Within HISS, a (100)-oriented Co2 Pt1 Rh1 surface (space group I-4m2) (film thickness 5.5 Å) (remark: doubtful: it includes the strain energy of another functional's geometry) is found to have a surface energy of 1.63 J/m2. Within PET-MAD-S 1.6+D3(BJ) (machine-learned potential), In3GaP2Sb2 (space group Amm2) is found to have a volume of 28.2 Å³/atom. A neutral Mg-site vacancy (VMg) (next to 3 S and 1 Se) in Cd1 Mg1 S1 Se1 (space group Cm) (36-atom cell, chemical potentials of the pure elements) was studied in LAK (remark: doubtful: it includes the strain energy of another functional's geometry), where its defect formation energy equals 6.15 eV. Within rev-vdW-DF2, a (100)-oriented Al2 As3 In1 surface (space group Pmn21) (film thickness 6.2 Å) is found to have an ionization energy of 5.26 eV.